DFT results

When MnBi₂Se₂Te₂ (space group R3m) is calculated with DFT (LDA), the electron effective mass is 0.12 m_e.
We ran DFT (PBEsol) on Y₂ScInN₄ (space group R-3m) and found that its calculated widest gap near the Fermi level is 0.772 eV and its calculated gap between filled and empty levels is 0.772 eV.